{"formula": "ScRhAu2", "sg": "P4/mmm", "case": "Hf substituting for Sc, 1 in 8", "xc": "LDA", "electronic density of states near the Fermi level (within about 0.4 eV) [states/eV per atom]": 0.245}
{"formula": "hexagonal intermetallic Hf3Ir2Au3", "sg": "P-62m", "case": "Pd-on-Au substitution (Pd_Au), site fraction 1/9", "xc": "HSE12s", "remark": "doubtful", "electronic density of states near the Fermi level (within about 0.4 eV) [states/eV per atom]": 0.373}
{"formula": "tetragonal niobium ruthenium boride (Nb2RuB2)", "sg": "P4/mnc", "case": "C-on-B substitution (C_B), site fraction 1/16", "xc": "r2SCAN+SOC", "electronic density of states near the Fermi level (within about 0.4 eV) [states/eV per atom]": 0.537}
{"formula": "hexagonal titanium cobalt antimonide (Ti6CoSb2)", "sg": "P-62m", "xc": "r2SCAN+rVV10", "electronic density of states near the Fermi level (within about 0.4 eV) [states/eV per atom]": 0.909}
{"formula": "monoclinic platinum gallium silicide (Pt2GaSi)", "sg": "P21/m", "xc": "rev-vdW-DF2", "electronic density of states near the Fermi level (within about 0.4 eV) [states/eV per atom]": 0.237}
{"formula": "tetragonal intermetallic Mo6CoPt", "sg": "P4/mmm", "case": "neutral vacant Co site (Va_Co), calculated in a cell of 32 atoms", "xc": "HISS", "electronic density of states near the Fermi level (within about 0.4 eV) [states/eV per atom]": 0.561, "spin polarization ratio near the Fermi energy [%]": -1.87, "net spin magnetization integrated over the cell [Bohr magnetons]": 6.306, "maximum site-projected spin moment [Bohr magnetons]": 1.982}
{"formula": "trigonal tantalum molybdenum nitride (Ta3MoN2)", "sg": "P3m1", "xc": "HSE06", "electronic density of states near the Fermi level (within about 0.4 eV) [states/eV per atom]": 0.412}
{"formula": "monoclinic Y4AgSeS2", "sg": "P2/m", "case": "neutral Se antisite on the S site (Se_S) (site 1 of 2), calculated in a cell of 32 atoms", "xc": "r2SCAN+SOC", "electronic density of states near the Fermi level (within about 0.4 eV) [states/eV per atom]": 0.510}